Computed values

Within MACE-MPA-0 (machine-learned potential), PbZn<sub>3</sub>Te<sub>4</sub> (space group P6<sub>3</sub>mc) is found to have a formation energy of -0.38 eV/atom.

GaY2N3 (space group P3m1) was studied in PBEsol, where its volume equals 15.7 Å³/atom.

Within PBEsol, Co3Ni3Sn4TeS3 (space group Cm) is found to have a shortest distance from Sn to its first shell of neighbours of 2.635 Å and a longest distance from Sn to its first shell of neighbours of 3.283 Å.

Within PBEsol, TiSi<sub>3</sub>O<sub>8</sub> (space group C222) is found to have a volume of 9.3 Å³/atom.

RePbS<sub>2</sub>Se<sub>2</sub> (space group P3m1) was studied in rev-vdW-DF2, where its density of states within about 0.2 eV of the Fermi level equals 0.791 states/eV per atom.

Within rev-vdW-DF2, IF<sub>3</sub> (space group Cmc2<sub>1</sub>) is found to have a hole mass (harmonic mean over directions) of 1.441 m_e.

Within PBE+U, PdFe<sub>3</sub>K<sub>2</sub>O<sub>6</sub> (space group R-3m) is found to have a lattice constant a of 6.126 Å and a lattice constant c of 18.83 Å.

TaNbMo2Al12 (space group Pmmm) (+1.5% biaxial strain in the (001) plane) was studied in r²SCAN, where its computed band gap equals 0.00 eV.